Crystal; Space group; Method; Volume per atom [Å3/atom]
PtZrHfTe6; P3m1; DFT (LDA); 26.4
Ag4PdSr; P-6m2; DFT-HSE06; 21.4
CdBaOPo; P63mc; DFT-r2SCAN; 29.7
MgBaNF; P4/nmm; rev-vdW-DF2; 17.6
PbGe2Si2; Imm2; DFT-HSE06; 24.7
MgZrP2; R-3m; DFT-r2SCAN; 19.0
ZrRhPdAg; Pmmm; HSE12; 16.1
CuRhTi; I4mm; DFT-r2SCAN; 13.8